Calculated properties

ordered LaSb0.25As0.75 in Pm-3m / PET-MAD-S 1.6 (machine-learned potential) / longitudinal sound velocity vl (polycrystalline): 4.255 km/s / aggregate shear-wave velocity VS: 2.560 km/s / elastic Debye temperature θD: 269.2 K
Sc2CoIrO6 in C2/m / optB88-vdW (remark: doubtful: it includes the strain energy of another functional's geometry) / ΔHf: -2.35 eV per atom
ordered Hf0.6Zr0.4C in C2/m / PET-OMat-S (machine-learned potential) / VRH shear modulus G: 162.3 GPa / E_Hill: 394.2 GPa / Poisson's ratio (Voigt–Reuss–Hill average): 0.214 / longitudinal sound velocity vl (polycrystalline): 6.635 km/s / aggregate shear-wave velocity VS: 4.000 km/s / elastic Debye temperature θD: 563.9 K
ordered Sn0.5Ge0.5Se0.25Te0.75 in Pm / GW (G₀W₀@PBE) / calculated Eg^dir: 0.759 eV
ordered Ga0.5Al0.5N in P3m1, +2.4% uniaxial strain along [1-100] / SevenNet-0 (machine-learned potential) / E(ε) − E(0): 5.196 meV per atom / σ (uniaxial, tension positive): 6.268 GPa
Y2GaAlN4 in P2/m / PBEsol / minimum optical phonon frequency ω_min at the Γ point (imaginary modes negative): 51.21 cm^-1
HfMoTe4, atomically thin sheet, on the lattice of TiMoTe4 / r2SCAN / workfunction: 4.85 eV
CuSnO3 (copper(II) stannate) in R32 / HSEsol / maximum local spin moment: 0.670 μ_B